With r2SCAN, we obtain for Co2RuAl3 [#123] an electrons per atom (filled shells, Co 3d) of 8.1, a band centre from the Fermi level (filled shells, Co 3d) of -1.76 eV, an electrons per atom (filled shells, Ru 4d) of 7.7, a band centre from the Fermi level (filled shells, Ru 4d) of -2.26 eV, an electrons per atom (filled shells, Al 3p) of 2.2 and a band centre from the Fermi level (filled shells, Al 3p) of -4.05 eV.
Calculations on Gd2FeSbO7 [Imma] with r2SCAN+U yield an electrons per atom (filled shells, Gd 5d) of 1.1, a band centre from the valence band top (filled shells, Gd 5d) of -3.46 eV, an electrons per atom (filled shells, Gd 4f) of 7.1, a band centre from the valence band top (filled shells, Gd 4f) of -3.23 eV, an electrons per atom (filled shells, Fe 3d) of 5.6 and a band centre from the valence band top (filled shells, Fe 3d) of -5.76 eV.
With r2SCAN, we obtain for Pb3TeO4I2 [#38] an electrons per atom (filled shells, Te 5p) of 2.0, a band centre from the valence band top (filled shells, Te 5p) of -4.51 eV, an electrons per atom (filled shells, I 5p) of 5.4, a band centre from the valence band top (filled shells, I 5p) of -1.28 eV, an electrons per atom (filled shells, O 2p) of 4.9 and a band centre from the valence band top (filled shells, O 2p) of -3.06 eV.
With r2SCAN+U+rVV10, we obtain for MnPaCl6 [P-31m] an electrons per atom (filled shells, Mn 3d) of 5.2, a band centre from the valence band top (filled shells, Mn 3d) of -4.83 eV, an electrons per atom (filled shells, Pa 6d) of 2.2, an electrons per atom (filled shells, Pa 5f) of 1.8, a band centre from the valence band top (filled shells, Pa 5f) of -1.68 eV and an electrons per atom (filled shells, Cl 3p) of 5.4.
With r2SCAN, we obtain for Y3IrPtAl2Sn2 [#38] an electrons per atom (filled shells, Y 4d) of 2.1, a band centre from the Fermi level (filled shells, Y 4d) of -2.32 eV, an electrons per atom (filled shells, Ir 5d) of 8.1, a band centre from the Fermi level (filled shells, Ir 5d) of -2.62 eV, an electrons per atom (filled shells, Pt 5d) of 9.0 and a band centre from the Fermi level (filled shells, Pt 5d) of -3.16 eV.
With r2SCAN+rVV10, we obtain for CsYP2Se4S3 [#5] an electrons per atom (filled shells, S 3p) of 4.6 and a band centre from the valence band top (filled shells, S 3p) of -2.60 eV.
With r2SCAN, we obtain for MgZr2TiN [#123] an electrons per atom (filled shells, Zr 4d) of 3.2, a band centre from the Fermi level (filled shells, Zr 4d) of -1.72 eV, an electrons per atom (filled shells, Ti 3d) of 2.8, a band centre from the Fermi level (filled shells, Ti 3d) of -1.59 eV, an electrons per atom (filled shells, N 2p) of 4.1 and a band centre from the Fermi level (filled shells, N 2p) of -4.88 eV.
With r2SCAN, we obtain for Zr2Rh2Au [#127] an electrons per atom (filled shells, Zr 4d) of 2.9, a band centre from the Fermi level (filled shells, Zr 4d) of -2.75 eV, an electrons per atom (filled shells, Rh 4d) of 8.3, a band centre from the Fermi level (filled shells, Rh 4d) of -2.91 eV, an electrons per atom (filled shells, Au 5d) of 9.6 and a band centre from the Fermi level (filled shells, Au 5d) of -4.75 eV.
With r2SCAN, we obtain for ScAgInSn [Pmmm] an electrons per atom (filled shells, Sc 3d) of 2.0, a band centre from the Fermi level (filled shells, Sc 3d) of -1.85 eV, an electrons per atom (filled shells, Ag 4d) of 9.8, a band centre from the Fermi level (filled shells, Ag 4d) of -5.21 eV, an electrons per atom (filled shells, In 5s) of 1.3 and a band centre from the Fermi level (filled shells, In 5s) of -5.84 eV.
Calculations on K5TeO6 [#12] with r2SCAN yield an electrons per atom (filled shells, K 3p) of 6.0, a band centre from the Fermi level (filled shells, K 3p) of -12.40 eV, an electrons per atom (filled shells, Te 5s) of 0.7, a band centre from the Fermi level (filled shells, Te 5s) of -8.44 eV, an electrons per atom (filled shells, Te 5p) of 1.2 and a band centre from the Fermi level (filled shells, Te 5p) of -4.43 eV.
With r2SCAN, we obtain for ZrCuGe2 [#129] an electrons per atom (filled shells, Zr 4d) of 3.2, a band centre from the Fermi level (filled shells, Zr 4d) of -2.22 eV, an electrons per atom (filled shells, Cu 3d) of 9.7, a band centre from the Fermi level (filled shells, Cu 3d) of -3.33 eV, an electrons per atom (filled shells, Ge 4s) of 1.4 and a band centre from the Fermi level (filled shells, Ge 4s) of -8.67 eV.
With r2SCAN, we obtain for Sc5In2Si [I4/mcm] an electrons per atom (filled shells, Sc 3d) of 1.8, a band centre from the Fermi level (filled shells, Sc 3d) of -1.35 eV, an electrons per atom (filled shells, In 5s) of 1.3, a band centre from the Fermi level (filled shells, In 5s) of -5.87 eV, an electrons per atom (filled shells, In 5p) of 2.8 and a band centre from the Fermi level (filled shells, In 5p) of -1.83 eV.
With r2SCAN, we obtain for Fr3AlGe2O7 [C2/c] an electrons per atom (filled shells, O 2p) of 5.1 and a band centre from the valence band top (filled shells, O 2p) of -1.93 eV.
Calculations on Zr6FeAu2 [#189] with r2SCAN yield an electrons per atom (filled shells, Zr 4d) of 3.1, a band centre from the Fermi level (filled shells, Zr 4d) of -1.63 eV, an electrons per atom (filled shells, Fe 3d) of 6.9, a band centre from the Fermi level (filled shells, Fe 3d) of -2.00 eV, an electrons per atom (filled shells, Au 5d) of 9.5 and a band centre from the Fermi level (filled shells, Au 5d) of -5.33 eV.
Calculations on Sr2BiSnSe5 [#36] with r2SCAN+rVV10 yield an electrons per atom (filled shells, Se 4p) of 4.9 and a band centre from the Fermi level (filled shells, Se 4p) of -3.53 eV.
With r2SCAN, we obtain for GdNiAl [#189] an electrons per atom (filled shells, Gd 5d) of 2.3, a band centre from the Fermi level (filled shells, Gd 5d) of -2.28 eV, an electrons per atom (filled shells, Gd 4f) of 7.1, a band centre from the Fermi level (filled shells, Gd 4f) of -4.88 eV, an electrons per atom (filled shells, Ni 3d) of 8.9 and a band centre from the Fermi level (filled shells, Ni 3d) of -1.93 eV.
Calculations on PdPt4Au2 [Cmmm] with r2SCAN yield an electrons per atom (filled shells, Pd 4d) of 9.2, a band centre from the Fermi level (filled shells, Pd 4d) of -2.82 eV, an electrons per atom (filled shells, Pt 5d) of 9.0, a band centre from the Fermi level (filled shells, Pt 5d) of -3.13 eV, an electrons per atom (filled shells, Au 5d) of 9.7 and a band centre from the Fermi level (filled shells, Au 5d) of -4.06 eV.
With r2SCAN+rVV10, we obtain for Rb2ScInBr6 [#148] an electrons per atom (filled shells, Rb 4p) of 6.0, a band centre from the valence band top (filled shells, Rb 4p) of -10.42 eV, an electrons per atom (filled shells, Sc 3d) of 1.6, an electrons per atom (filled shells, In 5s) of 1.9, a band centre from the valence band top (filled shells, In 5s) of -2.30 eV and an electrons per atom (filled shells, In 5p) of 0.9.
With r2SCAN, we obtain for La6Sn2CO [Fm-3m] an electrons per atom (filled shells, La 5d) of 2.0, a band centre from the Fermi level (filled shells, La 5d) of -2.03 eV, an electrons per atom (filled shells, La 4f) of 0.2, a band centre from the Fermi level (filled shells, La 4f) of -1.93 eV, an electrons per atom (filled shells, Sn 5s) of 1.4 and a band centre from the Fermi level (filled shells, Sn 5s) of -7.24 eV.
Calculations on VRh2Cu [#123] with r2SCAN yield an electrons per atom (filled shells, V 3d) of 3.8, a band centre from the Fermi level (filled shells, V 3d) of -2.66 eV, an electrons per atom (filled shells, Rh 4d) of 8.3, a band centre from the Fermi level (filled shells, Rh 4d) of -3.03 eV, an electrons per atom (filled shells, Cu 3d) of 9.7 and a band centre from the Fermi level (filled shells, Cu 3d) of -3.02 eV.
Calculations on BaAcAg4 [#191] with r2SCAN yield an electrons per atom (filled shells, Ba 5p) of 6.0, a band centre from the Fermi level (filled shells, Ba 5p) of -14.28 eV, an electrons per atom (filled shells, Ac 6d) of 2.4, a band centre from the Fermi level (filled shells, Ac 6d) of -2.37 eV, an electrons per atom (filled shells, Ac 5f) of 0.4 and a band centre from the Fermi level (filled shells, Ac 5f) of -2.54 eV.
With r2SCAN+rVV10, we obtain for Tl2SeOF4 [Cmcm] an electrons per atom (filled shells, O 2p) of 4.8, a band centre from the valence band top (filled shells, O 2p) of -2.39 eV, an electrons per atom (filled shells, F 2p) of 5.6 and a band centre from the valence band top (filled shells, F 2p) of -3.30 eV.
Calculations on Cu2ZnGeSe4 [I-4] with r2SCAN yield an electrons per atom (filled shells, Cu 3d) of 9.8, a band centre from the valence band top (filled shells, Cu 3d) of -1.99 eV, an electrons per atom (filled shells, Zn 3d) of 10, a band centre from the valence band top (filled shells, Zn 3d) of -7.43 eV, an electrons per atom (filled shells, Ge 4s) of 1.4 and a band centre from the valence band top (filled shells, Ge 4s) of -10.14 eV.
Calculations on C6H12Cl2CuN4O4 [#14] with r2SCAN+rVV10 yield an electrons per atom (filled shells, Cu 3d) of 9.2, a band centre from the valence band top (filled shells, Cu 3d) of -2.20 eV, an electrons per atom (filled shells, C 2p) of 2.2, a band centre from the valence band top (filled shells, C 2p) of -6.44 eV, an electrons per atom (filled shells, O 2p) of 4.7 and a band centre from the valence band top (filled shells, O 2p) of -4.56 eV.